Simulation summary

We ran PBEsol on HSE06 bands + spin-orbit coupling on SnSi3 [R3m] (+1.6% biaxial strain in the (0001) plane) and found that its μ$_{e}$ at 300 K (⊥ strained plane) is 142.5 cm²/(V s).